Calculated properties

| compound | system | theory | remark | O 1s binding energy shift without final-state effects, relative to the O average in the defect-free film [eV] | initial-state chemical shift of the O 1s XPS binding energy from the same atom's defect-free value [eV] |
|---|---|---|---|---|---|
| amorphous InGaZnO4 of low density (4.75 g/cm³) | O atom (bonded to 1 In, 1 Ga and 1 Zn; 3.70 Å from the defect) at interstitial H (charge +1; as a hydroxyl; nearest metals Zn at 2.3 Å, Zn at 2.4 Å, In at 2.6 Å, Zn at 2.7 Å and Ga at 2.9 Å) | DFT (r2SCAN) | not checked against measurements; a learned potential made the glass; without the cell's charged background, about 0.2 eV higher per unit of positive charge; with the core hole its sign may differ | 0.25 | 0.30 |